non-crystalline In-Zn oxide of metal composition In:Zn = 5:1, O atom (neighbours In at 2.03 Å (which has 5 O), In at 2.06 Å (5 O), In at 2.12 Å (5 O)), defect-free, quenched sample 5, 1 eV broadening, energy scale calibrated to ZnO's measured peak / LAK with a full core hole on r²SCAN geometries (remark: such values missed their lab check; a learned potential made the glass) / oxygen K-edge photoabsorption onset (defined by σ reaching 0.25 Mb): 531.39 eV / O K-edge XAS centroid (528–548 eV): 538.45 eV / O K-edge NEXAFS peak position (1st of 2): 533.0 eV / position of the 2nd of 2 oxygen K-edge absorption peaks: 538.1 eV
non-crystalline In-Zn oxide of metal composition In:Zn = 1:5, O atom (bonded to 1 In and 3 Zn; 2.80 Å from the defect) at an O vacancy (charge +2; the missing O was bonded to 3 In and 1 Zn; nearest metals In at 2.3 Å, In at 2.4 Å, In at 2.7 Å, Zn at 2.8 Å and Zn at 3.2 Å) / r²SCAN (remark: such values missed their lab check; a learned potential made the glass) / oxygen-17 quadrupolar coupling C_Q: 4.48 MHz / η (EFG): 0.28
amorphous In-Ga oxide (In:Ga = 1:5), H atom (of a hydroxyl; nearest O at 0.983 and 1.76 Å; its O has Ga at 1.83 Å (which has 4 O)) at interstitial H (charge -1; as a hydroxyl; nearest metals Ga at 2.3 Å, Ga at 2.5 Å, Ga at 2.6 Å, Ga at 2.7 Å and Ga at 2.7 Å) / LAK on r²SCAN geometries (remark: such values missed their lab check, which had only other elements; a learned potential made the glass; metals trap two of the electrons, and in HSE06 such forms are almost never as stable as charge +1; includes a lasting rearrangement of the glass) / ²H quadrupole coupling constant C_Q: 0.228 MHz / η (EFG): 0.04
single O adatom on monolayer MoTe$_2$ / transition-state theory on rev-vdW-DF2 with r²SCAN+rVV10's prefactor (remark: the same calculation in r2SCAN+rVV10 missed its lab check on barriers) / single-path hopping rate in the most favourable direction at 25 °C: 0.027 s⁻¹ / single-path hopping rate in the most favourable direction at 100 °C: 18 s⁻¹ / single-path hopping rate in the most favourable direction at 250 °C: 32000 s⁻¹ / single-path hopping rate in the most favourable direction at 400 °C: 2e+06 s⁻¹
I-terminated Si(100)-(2×1), one I per dimer atom, etch step (*Si)2(*SiI)SiI + I(g) → Si-I-Si, with the radical bridging the two atoms whose bond has parted (I• breaking the Si-Si back bond), 1.18 nm² cell / rev-vdW-DF2//r²SCAN+rVV10 (remark: not checked against measurements; includes the strain of a crowded layer; other bonds change too; the product isn't quite the equation's; without the halogen atom's spin-orbit coupling) / reaction energy from the separated reactants to the product, at the best site found: 0.62 eV
OH⁻ cleavage of the Si–H bond of SiH$_2$(NH$_2$)–H in water, a hydrogen-rich nitride or polysilazane cluster model, 3 further explicit waters, etchant at 1 mol/L, associative path / LC-ωPBE-D3(BJ)/SMD//B3LYP-D4 (remark: this method missed its lab check; the change with temperature is unreliable) / decadic logarithm of the Eyring–Polanyi rate per bond in s⁻¹ at 80 °C with etchant at 1 mol dm⁻³: 4.2
α-AlF$_3$(01$\bar{1}$2) at its sixfold-coordinated site, ligand transfer F* + B(CH3)3 → CH3* + BF(CH3)2, which hands CH3 to a top Al atom (originally bonded to 6 F), 1.92 nm² cell / ωB97M-V//r²SCAN+rVV10 (remark: r2SCAN+rVV10 missed its lab check on barriers; a higher saddle may lie on the way; the saddle may be that of another motion) / activation energy E$_a$, referenced to the adsorbed state: 0.92 eV / transition-state energy relative to the separated reactants: 0.21 eV / reverse barrier from the adsorbed products: 1.07 eV
gaseous SiBrI2, name: bromodiiodosilyl radical / binary-encounter-Bethe (BEB) theory on G0W0 levels//ωB97X-D3(BJ) (remark: not checked against measurements) / σ$_{ion}$ (total, electron impact, 10 eV): 0.235 Å² / σ$_{ion}$ (total, electron impact, 12 eV): 1.90 Å² / σ$_{ion}$ (total, electron impact, 15 eV): 5.50 Å² / σ$_{ion}$ (total, electron impact, 20 eV): 10.4 Å² / σ$_{ion}$ (total, electron impact, 30 eV): 15.8 Å² / σ$_{ion}$ (total, electron impact, 50 eV): 18.7 Å²
In-Ga-Zn oxide (amorphous, 2:1:3 metal atomic ratio), O atom (neighbours Ga at 1.86 Å (which has 4 O), Zn at 1.98 Å (4 O), Zn at 2.06 Å (4 O), In at 2.25 Å (6 O)), defect-free, quenched sample 6 / r²SCAN ΔSCF (remark: not checked against measurements; a learned potential made the glass) / O 1s core-level binding energy shift relative to the O average in the defect-free film: 0.57 eV
unpassivated Ge(100) reconstructed into asymmetric dimers with p(2×2) periodicity, band of the antisymmetric C-H stretch of CH3 bonded to C (7 modes per cell) at the reacting site after the step Hf(NEtMe)4 → Hf(NEtMe)3* + NEtMe*, 1.3 nm² cell / r²SCAN+rVV10 (remark: the product may have lower forms) / average length of the stretching bonds: 1.093 Å / Cartesian IFC between the bonded atoms in the bond direction: 29.7 eV/Å²
β-Ga2O3 (space group C2/m), Sb on Ga's site, on the Ga site with 6 O neighbours at a mean 2.00 Å, net spin 1 μB at charge +1 and 0 μB at charge 0 / r²SCAN (remark: one charge is never the lowest (negative U); such values missed their lab check) / Franck–Condon energy E$_{FC}$ in final charge state +1, from the ground-state geometry of initial charge state 0: 1.09 eV / mean number of phonons emitted (Huang–Rhys factor) on relaxing in charge state +1 from the charge 0 geometry: 27 / 1D effective phonon energy ħΩ, charge +1, +1/0 CCD: 34 meV / 1D effective phonon energy ħΩ, charge 0, +1/0 CCD: 39 meV
PtAl2 (space group Fm-3m), dissolved Zr, rich limits set by the pure elements or spontaneous vacancies, ignoring other compounds / RPBE on r²SCAN geometries (remark: the same calculation in r2SCAN missed its lab check) / Pt-rich equilibrium activation enthalpy of diffusion via V_Al, with its most stable site as the zero of energy: 1.55 eV / equilibrium E$_a$ for Al-vacancy-assisted diffusion from the ground-state site, Al-rich: 2.87 eV
loss of one F atom from adsorbed SiF$_3$I to the Co/Si-terminated CoSi$_2$(110) surface, leaving SiF$_2$I* and F* / optB88-vdW//rev-vdW-DF2 (remark: the same calculation in rev-vdW-DF2 missed its lab check; the path may rise further; only an estimate, as no saddle converged) / E$_a$ from the adsorbed reactant: 0.32 eV / saddle-point energy with respect to the gaseous reactant: -0.27 eV
Si(001)/SiO$_2$/HfO$_2$ stack, Si atom (bonded to 3 Si at 2.34 to 2.40 Å and 1 Al at 2.38 Å; bonded to the added Al; 1.7 Å into the Si from the Si/SiO2 interface at the channel's upper face) at a Si dangling bond (backed by two Si and one O) with Al in place of the Si (charge 0; 0.7 Å into the Si from the Si/SiO2 interface at the channel's upper face) in a stack / r²SCAN ΔSCF on HSE06 geometries (remark: atoms' shifts narrowly missed their lab check; one small model of the interface; the frozen core made Si's shifts 12% too large in test molecules) / Si 2p core-level shift relative to the mean binding energy inside defect-free Si: -0.40 eV
In-Ga-Zn oxide (amorphous, 3:2:1 metal atomic ratio), O atom (bonded to 2 In and 1 Ga; to 3 In and 1 Ga without the defect; 2.82 Å from the defect) at interstitial H (charge -1; as a hydroxyl; nearest metals Ga at 2.4 Å, In at 2.5 Å, In at 2.8 Å, In at 3.0 Å and In at 3.6 Å) / r²SCAN (remark: not checked against measurements; a learned potential made the glass; it may ionize in a larger cell; metals trap two of the electrons, and in HSE06 such forms are almost never as stable as charge +1; without the cell's charged background, about 0.2 eV higher per unit of positive charge; with the core hole its sign may differ) / initial-state O 1s core-level binding energy shift relative to the O average in the defect-free film: -1.04 eV / O 1s binding energy shift in the initial-state approximation, relative to the same atom without the defect: -0.95 eV
reaction NiCp2(g) + 25/2 O2(g) → Ni(s) + 10 CO2(g) + 5 H2O(g) / optB88-vdW//rev-vdW-DF2 (remark: this method missed its lab check, putting depositions too far uphill) / ΔE$_{rxn}$ (electronic): -53.77 eV / reaction free energy at 200 °C with each gas at 1 bar: -54.02 eV / reaction free energy at 300 °C with each gas at 1 bar: -54.16 eV / reaction free energy at 400 °C with each gas at 1 bar: -54.30 eV
surface step C$_2$H$_5$* → CH$_3$* + CH$_2$* on Al-terminated ZrAl$_3$(110) with the D0₂₃ structure / rev-vdW-DF2 (remark: not checked against measurements) / ΔE$_{rxn}$ (species adsorbed separately): -0.31 eV
monoclinic HfO$_2$, molybdenum-on-hafnium substitution (Mo$_{\mathrm{Hf}}$), charge +2 / HSE06 (partly with r²SCAN force constants) + T-matrix (remark: not checked against measurements; the defect's scattering is probably a little low; a charged defect's resonance can depend on the cell's size; the host's anharmonic force constants fit less well than usual) / lowest resonant phonon-scattering frequency, sharp or broad, from the scattering phase shifts: 6.2 THz
non-crystalline In-Zn oxide of metal composition In:Zn = 1:2, O atom (neighbours Zn at 2.01 Å (which has 4 O), Zn at 2.04 Å (5 O), Zn at 2.09 Å (4 O), In at 2.21 Å (5 O)), defect-free, quenched sample 4, 1 eV broadening, energy scale calibrated to ZnO's measured peak / r²SCAN with half a core hole (remark: not checked against measurements; a learned potential made the glass) / σ$_{peak}$ (O K-edge absorption, 1st of 2 peaks): 0.97 Mb / O K-edge XAS peak cross-section (peak 2 of 2): 1.34 Mb
CH$_3$C(O)$_2$CHC(O)O(ads) → CH$_3$C(O)$_2$CHCO(ads) + O(ads) on the Rh(100) surface / rev-vdW-DF2 (remark: not checked against measurements) / ΔE$_{rxn}$ (species adsorbed separately): -0.16 eV
w-AlN, cobalt-on-aluminum substitution (Co$_{\mathrm{Al}}$), charge +1, 5 unpaired electrons / r²SCAN + T-matrix (remark: not checked against measurements; the defect's scattering is probably a little low; a charged defect's resonance can depend on the cell's size; leaves out scattering by the defect's spin or reorientation) / lowest resonant phonon-scattering frequency, sharp or broad, from the scattering phase shifts: 6.5 THz
F-43m SiGe host with oxygen incorporated at 3.12% of the silicon lattice positions (7.3×10²⁰ cm⁻³), ordered alloy, periodic array of neutral dopants, at the undoped r2SCAN lattice, site symmetry 3m, no spin-orbit coupling / LAK on r²SCAN geometries (remark: not checked against measurements; another form is close in energy, and other methods may prefer it) / ΔE$_{VBM}$ (doped minus undoped, host cores aligned): -0.103 eV / Bloch character retained by the valence band edge: 83 % / O share of the VB edge: 1.7 % / ΔE$_C$ on doping (host-core aligned): 0.092 eV / Bloch character retained by the conduction band edge: 81 % / CBM weight on O: 1.1 %
TiO$_2$ (space group I4$_1$/amd, No. 141), anatase structure, in tension along [001], other stresses relaxed / r²SCAN (remark: not checked against measurements; approximate; only a few wavevectors were tested) / σ$_{true}$ at first loss of stability (elastic instability): 15.1 GPa / tensile engineering strain at first instability: 15.0 %
In-Ga-Zn oxide (amorphous, 2:1:2 metal atomic ratio), O atom (bonded to 2 In and 2 Ga at 1.83 to 2.58 Å), defect-free, quenched sample 5 / LAK on r²SCAN geometries (remark: such values missed their lab check; a learned potential made the glass) / oxygen-17 quadrupolar coupling C_Q: 4.11 MHz